[r2SCAN+rVV10] a free-standing (001) film of 3 cation layers cut from polar orthorhombic (Pca21) HfO2, polar axis c, with 1 × (F⁻ added on the positive face and O replaced by F on the negative face) per 26 Å² cell (remark: not checked against measurements): average bond length of 2-fold coordinated F at the positive polar surface = 2.24 Å, average Bader charge on F atoms bonded to 2 cations at the positively polarized surface = -0.78 e, average bond length of 2-fold coordinated O at the positive polar surface = 2.01 Å, average Bader charge on O atoms bonded to 2 cations at the positively polarized surface = -1.29 e, average bond length of 3-fold coordinated O at the positive polar surface = 2.10 Å, average Bader charge on O atoms bonded to 3 cations at the positively polarized surface = -1.26 e
[r2SCAN+rVV10] a free-standing (001) film of 6 cation layers cut from polar orthorhombic (Pca21) ZrO2, polar axis c, with 1 × (O replaced by 2 F) on each face per 27 Å² cell, faces named by its polarization as cut (remark: not checked against measurements; the film left that phase as it relaxed, and what it became depends on the search): average bond length of 2-fold coordinated F at the positive polar surface = 2.14 Å, average Bader charge on F atoms bonded to 2 cations at the positively polarized surface = -0.77 e, average bond length of 2-fold coordinated O at the positive polar surface = 1.95 Å, average Bader charge on O atoms bonded to 2 cations at the positively polarized surface = -1.17 e, average bond length of 3-fold coordinated O at the positive polar surface = 2.11 Å, average Bader charge on O atoms bonded to 3 cations at the positively polarized surface = -1.32 e
[r2SCAN+rVV10] T-phase (P42/nmc) Hf0.5Zr0.5O2 (001) film with 6 layers of metal ions and vacuum on both sides, indexed on a 3.6 × 3.6 × 5.2 Å cell, Hf and Zr in alternate planes, with 2 × (O replaced by 2 F) on each face per 26 Å² cell (remark: not checked against measurements; the film left that phase as it relaxed, and what it became depends on the search): mean bond length of surface fluorine with 2 cation neighbours = 2.13 Å, average q_Bader of surface F bound to 2 cations = -0.73 e